Simulation summary

MgScZn3 (P21/m), neutral Zn vacancy (9-fold site), 40-atom cell, from the pure elements / HSE06 (remark: doubtful: it includes the strain energy of another functional's geometry) / formation energy 1.10 eV